DFT results

An O atom (bonded to 2 In and 1 Ga; 3.83 Å from the defect) at an O vacancy (charge +2; the missing O was bonded to 2 In, 1 Ga and 1 Zn; nearest metals Ga at 2.0 Å, Zn at 2.0 Å, In at 2.2 Å, In at 2.7 Å and In at 2.8 Å) in low-density non-crystalline InGaZnO4 (mass density 5.53 g/cm³) was studied in r2SCAN meta-GGA (remark: not checked against measurements; a learned potential made the glass; without the cell's charged background, about 0.2 eV higher per unit of positive charge; with the core hole its sign may differ), where its initial-state contribution to the O 1s binding energy shift from the average over O atoms in the defect-free film equals 0.14 eV and its O 1s BE shift (initial state only, same atom, defective minus pristine) equals 0.03 eV.